1. Pd2Cu3Zn3 (space group Pmmm, no. 47): DFT-r2SCAN interband contribution to ε2 at 3 eV 7.7, interband contribution to ε2 at 5 eV 6.5
2. Ba2SrCaSb2O (space group Immm, no. 71): r2SCAN+rVV10 barium electric field gradient (Vzz) -0.55 ×10²¹ V/m², ηQ(Ba) 0.07, size of the Ba NMR quadrupolar coupling CQ 3.14 MHz, highest Ba NQR frequency 1.57 MHz, strontium electric field gradient (Vzz) -9.01 ×10²¹ V/m², ηQ(Sr) 0.02
3. Rb2U3NbO12 (space group C2/m, no. 12): r2SCAN+U me* 31.00 m0
4. Hf4C2AsTe (space group P-6m2): DFT-r2SCAN calculated energy band gap 0.00 eV